Calculated properties

r²SCAN+rVV10 run on WSe2 (space group P63/mmc), 2H polytype, in tension along [0001], other stresses relaxed finished: shortest interatomic distance d(W–Se) at the highest stress for pairs that were neighbours before straining = 2.53 Å, d_max(W–Se) at peak stress over pairs that are neighbors at zero strain = 2.53 Å
HSE06 on r²SCAN geometries run on a-In–Ga–Zn–O with cation ratio In:Ga:Zn = 1:2:1, O atom (neighbours Ga at 1.85 Å (which has 3 O), Ga at 1.86 Å (4 O), Zn at 1.99 Å (4 O); 2.88 Å from the defect) at an O vacancy (charge +1; the missing O was bonded to 1 In, 2 Ga and 1 Zn; nearest metals Ga at 1.8 Å, In at 2.4 Å, Ga at 2.4 Å, Zn at 2.4 Å and Ga at 3.5 Å) (remark: not checked against measurements; a learned potential made the glass; this form is never the stable one in HSE06) finished: ¹⁷O a_iso = -47.5 MHz, smallest-magnitude principal value of the ¹⁷O hyperfine tensor = -34.2 MHz, principal ¹⁷O hyperfine coupling constant of intermediate magnitude = -34.4 MHz, ¹⁷O hyperfine coupling Azz (largest-magnitude principal value) = -73.7 MHz
HSE06 + Boltzmann transport with a constant relaxation time run on antifluorite Rh2P, r²SCAN geometry (remark: the same calculation in r2SCAN missed its lab check on Hall coefficients for a constant mean free path) finished: ordinary RH (295 K, B → 0) = 1.99 ×10⁻¹⁰ m³/C
rev-vdW-DF2//r²SCAN+rVV10 run on amorphous HfO2 surface with an OH density of 6.7 nm⁻², reaction O-H* + benzaldehyde → O-(benzaldehyde·H)*, 1.19 nm² surface unit cell (remark: r2SCAN+rVV10 missed its lab check on barriers; one patch of a glass that a learned potential made) finished: activation barrier from the adsorbed state = 0.98 eV, ΔETS (vs. separated reactants) = -0.17 eV